Computed values

| Crystal | System | Functional | Remark | Result |
|---|---|---|---|---|
| short-circuited Ru(0001)/wurtzite Al0.67Sc0.33N(0001)/Ru(0001) capacitor | 8 cation planes thick, ordered alloy with zigzag chains of the rarer cation, hcp Ru strained to fit the film, abrupt single-domain model, with 1 N added for each outermost cation at its top interface | PBEsol on r²SCAN+rVV10 geometries | not checked against measurements | ΦBn(P↑) − ΦBn(P↓), averaged over both interfaces -0.23 eV; energy of the up-polarized state relative to the down-polarized state -2.53 J m-2 |
| metal-ferroelectric-metal stack of (001)-oriented Pca2_1 Hf0.5Zr0.5O2 and Si-terminated CoSi2(001) at zero bias | 8 cation planes thick, ordered alloy, fluorite-type CoSi2 strained to fit the film, abrupt single-domain model, polarization counted from cubic fluorite, with 1/2 O removed and 1/2 N added for each outermost cation at its top interface | r²SCAN+rVV10 | not checked against measurements; the electrode is strained by up to 5.1% | ΦBn(P↑) − ΦBn(P↓), averaged over both interfaces 0.28 eV; energy of the up-polarized state relative to the down-polarized state 0.14 J m-2; top-electrode voltage that equalises the energies of the two polarisation states (to first order) -0.12 V |
| shorted MIM capacitor with a wurtzite Al0.67Sc0.33N(0001) dielectric and Mo(110) electrodes | 8 cation planes thick, ordered alloy with zigzag chains of the rarer cation, bcc Mo strained to fit the film, single domain, with Y in place of all the outermost cations at its top interface | LDA on r²SCAN+rVV10 geometries | not checked against measurements; an interface reacted; carriers spilled into the film in r2SCAN+rVV10, so barriers and fields reflect a pinned band edge, not the interface | ΦBn(P↑) − ΦBn(P↓), averaged over both interfaces 0.65 eV |
| wurtzite-phase Al0.67Sc0.33N (0001) layer between two grounded Ti-terminated TiN (111) contacts | 8 cation planes thick, ordered alloy with zigzag chains of the rarer cation, rock-salt TiN strained to fit the film, abrupt single-domain model, with W in place of the metal of the electrode's first plane at its top interface | LDA on r²SCAN+rVV10 geometries | not checked against measurements; the electrode is strained by up to 5.6%; an electrode reconstructed | ΦBn(P↑) − ΦBn(P↓), averaged over both interfaces -0.13 eV; energy of the up-polarized state relative to the down-polarized state -1.01 J m-2 |
| metal-ferroelectric-metal stack of (111)-oriented Pca2_1 Hf0.5Zr0.5O2 and Pt(111) electrodes at zero bias | 6 cation planes thick, ordered alloy, fcc Pt strained to fit the film, abrupt single-domain model, polarization counted from cubic fluorite, with W in place of all the outermost cations and 1 O added for each outermost cation at its top interface | RPBE on r²SCAN+rVV10 geometries | not checked against measurements; an electrode reconstructed; sensitive to spin | ΦBn(P↑) − ΦBn(P↓), averaged over both interfaces -0.19 eV |
| a shorted capacitor of wurtzite Al0.67Sc0.33N (0001) on Pt(111) and under W-ended WN(0001) | 8 cation planes thick, ordered alloy with zigzag chains of the rarer cation, fcc Pt and NiAs-type WN strained to fit the film, abrupt single-domain model | r²SCAN+rVV10 | not checked against measurements | ΦBn(P↑) − ΦBn(P↓), averaged over both interfaces 0.16 eV; energy of the up-polarized state relative to the down-polarized state 1.97 J m-2; top-electrode voltage that equalises the energies of the two polarisation states (to first order) -0.89 V |
| shorted capacitor of wurtzite Al0.67Sc0.33N (0001) on Pt(111) and under Ti(0001) | 8 cation planes thick, ordered alloy with zigzag chains of the rarer cation, fcc Pt and hcp Ti strained to fit the film, single domain | r²SCAN+rVV10 | not checked against measurements; an electrode reconstructed; an interface reacted | ΦBn(P↑) − ΦBn(P↓), averaged over both interfaces -0.49 eV; energy of the up-polarized state relative to the down-polarized state 2.58 J m-2; top-electrode voltage that equalises the energies of the two polarisation states (to first order) -1.20 V |
| short-circuited TaN(111)/Pca2_1-Hf0.5Zr0.5O2(001)/TaN(111) heterostructure with each electrode terminated by its Ta plane | 8 cation planes thick, ordered alloy, rock-salt TaN strained to fit the film, abrupt single-domain model, polarization counted from cubic fluorite, with 1 O removed for each outermost cation at its top interface | RPBE on r²SCAN+rVV10 geometries | not checked against measurements; an electrode reconstructed | ΦBn(P↑) − ΦBn(P↓), averaged over both interfaces -0.88 eV; energy of the up-polarized state relative to the down-polarized state 0.11 J m-2 |